We ran vdW-DF-cx on a neutral O interstitial defect in WNb2TaSe8 (Pmm2, orthorhombic) (24-atom cell, chemical potentials of the pure elements) (remark: doubtful: it includes the strain energy of another functional's geometry) and found that its formation energy is -1.57 eV.
We ran r²SCAN+rVV10 on Co substituting for Ni in Rh7Ni2 (P-31m) (1 in 6) and found that its density of states within about 0.4 eV of the Fermi level is 1.287 states/eV per atom, its spin polarisation near the Fermi level is -0.38 %, its net spin moment of the cell is 13.93 μB and its largest spin moment on one atom is 2.231 μB.
When neutral antisite Nb on the Hf sublattice (site 1 of 2) in Ti2NbHf3C6 (C2/m, monoclinic) (24-atom cell, chemical potentials of the pure elements) is calculated with r²SCAN+SOC (remark: doubtful: it includes the strain energy of another functional's geometry), the formation energy is 0.73 eV.
We ran HISS+SOC on the (1 0 0) face of PbB2Se4 (I422, tetragonal) (film thickness 11.1 Å) and found that its ionization energy is 6.28 eV.
We ran DFT-PBEsol on Bi2CaSrBa2 (P-4m2, tetragonal) and found that its volume is 39.4 Å³ per atom.
When neutral antisite Nb on the Hf sublattice (site 1 of 2) in Cr2NbHf2C5 (R3m, rhombohedral) (supercell size: 40 atoms) is calculated with DFT-PBEsol (remark: doubtful: the cells may differ in a second way, such as a distortion that only some of them made, so their differences needn't come from the stated change), the net spin moment of the cell is 3.49 μB.
We ran DFT-r2SCAN on a Zr-on-Ti substitution in TiCdK2O4 (I-4, tetragonal) (site fraction 1/4) and found that its substitution energy is 0.02 eV.
We ran mBEEF on a neutral vacant Ru site in RuNbK2O6 (Fm-3m, cubic) (supercell size: 40 atoms) (remark: doubtful) and found that its density of states within about 0.4 eV of the Fermi level is 0.480 states/eV per atom.